Calculated properties

When polar orthorhombic (Pca21) HfO2 with Si on 3.12% of the cation sites and Ce on 3.12% of the cation sites (stress-free, one quasi-random Hf30SiCeO64 cell, uniform polarization reversal with oxygen crossing the cation planes, through Pbcm) is calculated with r2SCAN+rVV10, the V‡ per cation site is 32.56 Å^3 and the computed energy gap (at the transition state) is 2.2 eV.

We ran LAK on r2SCAN geometries on an O atom (bonded to 2 In and 1 Zn; 3.44 Å from the defect) at interstitial H (charge +1; as a hydroxyl; nearest metals Zn at 2.5 Å, In at 2.6 Å, In at 2.7 Å, Zn at 2.9 Å and In at 3.1 Å) in amorphous 2:1:2 indium-gallium-zinc oxide (remark: such values missed their lab check; a learned potential made the glass) and found that its oxygen-17 quadrupolar coupling C_Q is -3.33 MHz.

When GaSb (F-43m) with Ge on 6.25% of the Ga sites (1.1×10²¹ cm⁻³) (periodic array of neutral dopants, at the undoped r2SCAN+rVV10 lattice, no spin-orbit coupling) is calculated with r2SCAN (remark: not checked against measurements; the sampled k-points may miss some valleys), the electron Fermi energy (EF − Ec) with the donors replaced by host atoms and their electrons compensated by jellium is 0.645 eV.

When V_Si near the interface of Si₀.₅Ge₀.₅ grown pseudomorphically on Si(001) (d = 7.5 Å into Si from interface 1, 4 bonded Si neighbours) is calculated with HSE06 (remark: one site in one model), the net magnetic moment (spin only) in charge state +2 is 0.00 μ_B and the shortest Si-Si distance across the vacancy in charge state +2 is 3.86 Å.